Simulation summary

Calculations on solid Ni(C11H17O2)2 (C11H17O2 has SMILES C=CCCCCC(C(C)=O)=C(C)[O-]) (molecular crystal, space group P2/c, Z = 2 in the primitive cell) with rev-vdW-DF2 yield a mean bond length ⟨d(Ni–O)⟩ of 1.835 Å, a closest intermolecular H···H contact of 2.20 Å, a closest intermolecular C···H contact of 2.86 Å, a closest intermolecular O···C contact of 3.25 Å and a closest intermolecular Ni···C contact of 3.25 Å.